First-principles data

At the PBEsol level, Pb₃ZrTi₂O₉ [Pmm2, #25] (+2% biaxial strain in the (100) plane) shows an E_strained − E_unstrained of 4.930 meV per atom and an average in-plane stress (tensile positive) of 3.092 GPa.

At the MACE-MPA-0 (machine-learned potential) level, SbGa4As5 [Cm] shows a V/N of 25 Å^3/atom.

At the rVV10 level, SnSbBr [P3m1, #156] (remark: doubtful: it relaxed to a cell whose proportions differ from the given one's by over 8%; without LO-TO splitting) shows a top zone-centre optical mode of 157 cm⁻¹.

At the LDA level, ordered PdNiGe₀.₅Si₁.₅ [Pm, #6] (+1.5% biaxial strain in the (010) plane) shows a V/N of 13 Å^3/atom.

According to PET-OMat-S (machine-learned potential), CaZrC₄ [P-1, #2] (P-1 order with 50% unlike pairs) has a V/N of 13 Å^3/atom.

According to LDA, simple cubic Sn has a DOS within ~0.2 eV of EF of 0.605 states/eV per atom.

At the PBEsol level, PtGeNi₂Si₄ [P2/m, #10] shows a DOS within ~0.2 eV of EF of 0.357 states/eV per atom.

At the MACE-MPA-0+D3(BJ) (machine-learned potential) level, ordered Cd₀.₅Zn₀.₅S [P6₃mc, #186] shows a V/N of 22 Å^3/atom.

According to SevenNet-l3i5 (machine-learned potential), Pb2ZrNbO6 [P4/mmm] (at 12 GPa) has a V/N of 13 Å^3/atom.

According to PBEsol, Fe₃MnPt₃Ni [P2/m, #10] has an average Mn-site bond length (12 nearest neighbors) of 2.677 angstrom.

At the HSE06 level, MgSnO₃ [R3m, #160] (-2% biaxial strain in the (0001) plane) shows a theoretical minimum direct band gap of 1.538 eV.

According to rSCAN, K₂CuAsCl₆ [Fm-3m, #225] has a directional harmonic mean hole mass ⟨1/mh*⟩⁻¹ of 0.353 m0.